At the r2SCAN molecular dynamics level, the recoil ejection of Al from the surface of clean AlN(10-10) surface (one run with a 22.91 eV kick on the Al atom 0.21 Å under the highest atom, 3-fold Al-N bonded to the surface, 50° from the outward normal at a random open azimuth, 0.93 nm² surface cell at 0 K) shows an upward displacement of the Al atom at 58.77 fs of 3.51 angstrom, an upward displacement of the Al atom at 75.92 fs of 4.02 angstrom and an upward displacement of the Al atom at 96.04 fs of 4.52 angstrom.